DFT results

1. Ag3ZnF7 (Cm, no. 8): DFT (r2SCAN) computed minimum direct band gap 0.34 eV
2. GdCuSnSe2S (Cmcm, no. 63): DFT (r2SCAN) distance to the convex hull 66 meV/atom, cohesive energy E_c 4.29 eV/atom, ρ 6.38 g/cm3, formation energy E_f calculated with spin–orbit coupling (SOC) -1.084 eV/atom
3. Na2MgThTe4 (P2/m, no. 10): hybrid DFT (HSE06) computed E_g 1.71 eV
4. LaInPO (R-3m, no. 166): DFT (r2SCAN) splitting of the top two valence bands 0.35 eV
5. CuInNpSe3 (Cmcm, no. 63): hybrid DFT (HSE06) computed minimum direct band gap 1.07 eV
6. CsGdBeTe3 (Cmcm): r2SCAN+rVV10 magnitude of the Gd spin magnetic moment with spin-orbit coupling 6.99 μ_B
7. CsTlZn2Cl8 (R-3, no. 148): hybrid DFT (HSE06) computed minimum direct band gap 2.62 eV, computed band gap with SOC 2.55 eV, computed E_g^dir (with SOC) 2.58 eV
8. K3OBr (Pm-3m, no. 221): r2SCAN+rVV10 B/G 1.60, longitudinal sound velocity 4.14 km/s, shear sound velocity 2.42 km/s, average sound velocity 2.68 km/s, θ_Debye 265 K, κ_min 0.55 W m-1 K-1
9. La2YNpO8 (P2/m, no. 10): DFT (r2SCAN) splitting of the top two valence bands 0.18 eV
10. Y2ScInN (P4/mmm, no. 123): DFT (r2SCAN) ε_2^inter(0.5 eV) 0.00, ε_2^inter(0.75 eV) 0.19, ε_2^inter(1 eV) 3.3, ε_2^inter(1.25 eV) 15, ε_2^inter(1.5 eV) 21, ε_2^inter(2 eV) 28
11. K2PoCl8 (C2/m, no. 12): r2SCAN+rVV10 CBM effective mass 8.00 m_e
12. Pd2Pt2Sn (C2/m): DFT (r2SCAN) spectral width of the indefinite-permittivity range 0.00 eV, mean interband ε″ (800–2500 nm) 34
13. YCo2AsN (Cmcm, no. 63): DFT (r2SCAN) N quadrupolar coupling constant C_Q (absolute value) 0.389 MHz, position of the highest-frequency peak in the nitrogen NQR spectrum 0.343 MHz
14. MnFeS2 (P-4m2, no. 115): hybrid DFT (HSE06) computed minimum direct band gap 2.76 eV
15. NiSbF (Pmmn): DFT (r2SCAN) EFG tensor eigenvalue V_zz for Ni -1.95 ×10²¹ V/m², asymmetry parameter of the electric field gradient at Ni 0.91, Ni quadrupolar coupling constant C_Q (absolute value) 7.64 MHz, position of the highest-frequency peak in the nickel NQR spectrum 4.32 MHz, EFG tensor eigenvalue V_zz for Sb -27.8 ×10²¹ V/m², asymmetry parameter of the electric field gradient at Sb 0.97
16. ScCo5P3 (Pnma): DFT (r2SCAN) average QTAIM atomic volume of Sc 9.9 Å3, average QTAIM atomic volume of Co 10.3 Å3, average QTAIM atomic volume of P 13.9 Å3